## LuRuCdH6 (space group R3m, no. 160)
PBEsol results
H s partial density of states at the Fermi level: 0.042 per eV per atom of any kind